DFT results

rocksalt-structured Ga0.75Sc0.25N with substitutional Gd at a cation fraction of 16.7%, stress-free, one quasi-random Ga28Sc12Gd8N48 cell; HSE06 on r2SCAN+rVV10 geometries (remark: not checked against measurements; 4f levels left out); valence band top measured from that of the wurtzite phase, using anion alignment 0.60 eV; LUMO level relative to the wurtzite phase's LUMO, aligned at the anions -0.05 eV
N(CH3)3 on the mixed aluminum/scandium-terminated Al3Sc (111) surface; detailed balance with unit sticking on r2SCAN+rVV10//rev-vdW-DF2 (remark: the same calculation in rev-vdW-DF2 missed its lab check on binding energies); log10 of the desorption rate constant in s⁻¹ at 200 °C 5.8; log10 of the desorption rate constant in s⁻¹ at 300 °C 7.6; log10 of the desorption rate constant in s⁻¹ at 400 °C 8.8
Si(110), with one F on each top Si atom, etch step (*Si)SiF3 + *Si-F → *Si-*Si + SiF4(g) (SiF4 leaving, with a neighbour's F; once the site has reacted with 2 F2), 1.25 nm² cell; HSE06-D3(BJ)//r2SCAN+rVV10 (remark: r2SCAN+rVV10 missed its lab check on barriers; a higher saddle may lie on the way; the saddle covers only a later part of the step); kinetic barrier 1.12 eV
hydrogenated amorphous silicon carbonitride (SiCN:H) with 39% H (modelled as Si36N22C28H54), one Ne atom, at one cell's bottleneck, centred 2.17 Å from the nearest atom of the undisturbed glass, closest contact Ne to H 2.28 Å; PBE0-D3(BJ) on r2SCAN+rVV10 geometries (remark: not checked against measurements; the glass is a bond-switching model); percolation barrier for permeation through the glass, measured from the free gas 0.06 eV; diffusion barrier (highest point on the lowest-barrier path through the glass, relative to the lowest-energy site) 0.14 eV
ordered Hf0.5Zr0.5O2 [Pc], pair made of an O monovacancy and a Si substitutional on Hf, an ordered alloy, in its lowest form at each charge; DD-r2SCAN (remark: its two charges lie on unlike sites or axes; not checked against measurements); trap level E_t − E_v (2+/0) 4.62 eV; pressure coefficient of ε(+2/0) − E_V 26 meV/GPa; pressure dependence of the (+2/0) level depth below E_C, d(E_C − E_T)/dP -12 meV/GPa
O vacancy in W(110)/a-SiO2/W(110) with Δn_O = +1.8 nm⁻², 1.7 Å from the electrode's outer plane at interface 1, at a site bonded to 1 Si + 2 W, 8.8×10¹³ per cm²; DFT (PBEsol) (remark: one site in one model; not checked against measurements); defect formation energy at the electrode Fermi level, referenced to O2 molecules 3.67 eV; energy to transfer this site's O into an inner interstitial site of the electrode (negative if energetically favourable) 3.88 eV; ΔE(O: this site → nearer interface), negative if favorable -0.55 eV
perovskite-type SrTiO3 with 1 Ca on the Ti sublattice and 1 vacancy on the O sublattice per 8 formula units, lowest arrangement found, stress-free, space group P1, pseudocubic axes a ≤ b ≤ c; DFT (PBEsol) (remark: the same calculation in PBEsol on the r2SCAN+rVV10 structure missed its lab check); electronic dielectric constant along a 5.40; ion-clamped dielectric constant along b 5.45; clamped-ion dielectric constant in the c direction 5.39
gaseous Rh(SiH3)(CO)4, name: tetracarbonyl(silyl)rhodium; ωB97M-V//ωB97X-D3(BJ); cation relaxation energy (E_relaxed − E_neutral geometry) -1.10 eV